Simulation summary

Q: What does r2SCAN on r2SCAN+rVV10 geometries give for a C atom (in C12H33HfN4; bonded to 3 H and C; one of 4 alike) of reacted Hf(NEtMe)4 (turned into C12H33HfN4 (with H from the slab, on Hf and O)) on hydroxylated (-111) facet of m-HfO2 bearing 2.3 terminal and 2.3 bridging OH groups plus 2.3 adsorbed H2O per nm² (θ = 0.76 nm⁻²) (remark: other products may be lower)?
A: The Bader effective charge of carbon in the ground state is -0.03 e, the QTAIM charge of C in the presence of the core hole, including the hole's charge is -1.11 e, the ΔN_Bader of the adsorbate (core-hole state minus ground state, overestimates charge transfer) is 0.13 and the difference between the highest and lowest initial-state C 1s shifts of like atoms is 0.43 eV.